| crystal | case | method | remark | nearest surface B distance from adsorbate Ir [angstrom] | nearest surface B distance from adsorbate O [angstrom] | nearest surface B distance from adsorbate C [angstrom] | length of the longest Ir-C bond within the adsorbed species [angstrom] | length of the longest C-O bond within the adsorbed species [angstrom] | r(Ir–O) within the adsorbate [angstrom] |
|---|---|---|---|---|---|---|---|---|---|
| Ir(hfac)(CO)2 adsorbed on Ir(111) precovered with 23.0 B per nm² | 1.61 nm² cell, hfac: hexafluoroacetylacetonate | rev-vdW-DF2 | the surface itself rearranges; the layer rearranges into a higher form than its reference, and a lower one may exist; the layer has a lower arrangement that the search missed; the search may have missed a lower arrangement of the layer | 2.12 | 1.38 | 1.59 | 2.23 | 1.45 | 2.13 |